Calculated properties

We ran r2SCAN on HfCo6Be6 (space group C2/m) and found that its energy of formation is -0.2 eV per atom.